Formula & Space group & Method & Remark & Result & observed \\
\hline
NiSi$_{2}$Se$_{5}$F & P1 & r2SCAN+rVV10 & - & largest atomic moment 0.61 μB; magnetisation 0.00 T; size of the spin polarisation at Fermi level 35 % & - \\
iron(III) oxyfluoride & Pnma & r2SCAN+U & - & largest atomic moment 3.86 μB; magnetisation 0.00 T; lead of parallel spins over the best other order -216 meV per magnetic atom & FeOF (P42/mnm): ordered moment 4.8 μB (for Fe, 4.2 K) \\
stoiberite (Cu$_{5}$V$_{2}$O$_{10}$) & - & r2SCAN+U & - & largest atomic moment 0.70 μB; magnetisation 0.00 T; lead of parallel spins over the best other order -9 meV per magnetic atom & - \\
Sr$_{2}$B & C2/m & DFT-r2SCAN & - & largest atomic moment 0.04 μB; magnetisation 0.01 T; size of the spin polarisation at Fermi level 2 %; lead of parallel spins over the best other order 49 meV per magnetic atom & - \\
Pt4Si & Pmma & DFT-r2SCAN & the magnetic order is undecided & largest atomic moment 0.25 μB; magnetisation 0.03 T; size of the spin polarisation at Fermi level 10 %; lead of parallel spins over the best other order 1 meV per magnetic atom & - \\
ErCrCoSi$_{2}$ & P4/nmm & DFT-PBEsol & 4f moments left out & largest atomic moment 1.46 μB; magnetisation 0.00 T; size of the spin polarisation at Fermi level 0.00 %; lead of parallel spins over the best other order -58 meV per magnetic atom & - \\
Cr2O5 & Pmmn & r2SCAN+U & - & largest atomic moment 0.74 μB; magnetisation 0.00 T; lead of parallel spins over the best other order -75 meV per magnetic atom & - \\
BaAg$_{4}$O$_{3}$ & R-3m & DFT-r2SCAN & the magnetic order is undecided & largest atomic moment 0.09 μB; magnetisation 0.01 T; size of the spin polarisation at Fermi level 17 %; lead of parallel spins over the best other order 0.0 meV per magnetic atom & - \\
Cr2Se2S & Pna21 & r2SCAN+rVV10 & - & largest atomic moment 2.89 μB; magnetisation 0.76 T; lead of parallel spins over the best other order 21 meV per magnetic atom & - \\
L12 triiron aluminide & - & revTPSS & - & largest atomic moment 2.37 μB; magnetisation 1.72 T; size of the spin polarisation at Fermi level 36 %; lead of parallel spins over the best other order 96 meV per magnetic atom & Fe3Al (Fm-3m): ordered moment 1.46 μB (for Fe, Fe II site, average), saturation magnetisation 1.1 T (293 K) \\
HfMnZn$_{2}$ & P-3m1 & DFT-r2SCAN & - & largest atomic moment 4.14 μB; magnetisation 0.00 T; size of the spin polarisation at Fermi level 0.00 %; lead of parallel spins over the best other order -28 meV per magnetic atom & - \\
Ni5Pt2 & C2/m & DFT-r2SCAN & - & largest atomic moment 0.89 μB; magnetisation 0.65 T; size of the spin polarisation at Fermi level 75 %; lead of parallel spins over the best other order 60 meV per magnetic atom & - \\
Mn4Fe4F25 & P1 & r2SCAN+U & - & largest atomic moment 4.08 μB; magnetisation 0.46 T; lead of parallel spins over the best other order -54 meV per magnetic atom & - \\
Mn$_{2}$RhCu$_{4}$ & Cmmm & DFT-r2SCAN & - & largest atomic moment 3.87 μB; magnetisation 0.00 T; size of the spin polarisation at Fermi level 0.00 %; lead of parallel spins over the best other order -189 meV per magnetic atom & - \\
Zn$_{3}$AlCrN$_{4}$ & P2$_{1}$/c & DFT-r2SCAN & - & largest atomic moment 2.53 μB; lead of parallel spins over the best other order -3 meV per magnetic atom & - \\
FeGaB & P-6m2 & DFT-r2SCAN & - & largest atomic moment 1.80 μB; magnetisation 0.00 T; size of the spin polarisation at Fermi level 0.00 %; lead of parallel spins over the best other order -154 meV per magnetic atom & - \\
Ba$_{2}$LuO$_{3}$(O$_{2}$) & Pmn2$_{1}$ & DFT-r2SCAN & the magnetic order is undecided & largest atomic moment 0.31 μB; magnetisation 0.09 T; lead of parallel spins over the best other order 0.0 meV per magnetic atom & - \\
Rb$_{6}$Ti$_{7}$Te$_{14}$ & R-3 & DFT-r2SCAN & the magnetic order is undecided & largest atomic moment 0.92 μB; magnetisation 0.08 T; size of the spin polarisation at Fermi level 100 %; lead of parallel spins over the best other order 0.0 meV per magnetic atom & - \\
CoMn2O5 & Imma & r2SCAN+U & - & largest atomic moment 2.69 μB; magnetisation 0.41 T; lead of parallel spins over the best other order -36 meV per magnetic atom & - \\
HfVZn$_{2}$ & P4/nmm & DFT-r2SCAN & - & largest atomic moment 0.94 μB; magnetisation 0.17 T; size of the spin polarisation at Fermi level 17 %; lead of parallel spins over the best other order 4 meV per magnetic atom & - \\
NaCu2ScF8 & P4/mcc & r2SCAN+U & - & largest atomic moment 0.79 μB; magnetisation 0.00 T; lead of parallel spins over the best other order -2 meV per magnetic atom & - \\
PbReO$_{3}$ & Imma & DFT-r2SCAN & - & largest atomic moment 1.22 μB; magnetisation 0.00 T; lead of parallel spins over the best other order -406 meV per magnetic atom & - \\
AgCuPdO2 & P-1 & DFT-r2SCAN & - & largest atomic moment 0.58 μB; magnetisation 0.00 T; size of the spin polarisation at Fermi level 0.00 %; lead of parallel spins over the best other order -41 meV per magnetic atom & - \\
V$_{5}$O$_{6}$ & R-3 & r2SCAN+U & - & largest atomic moment 1.91 μB; magnetisation 0.00 T; lead of parallel spins over the best other order -165 meV per magnetic atom & - \\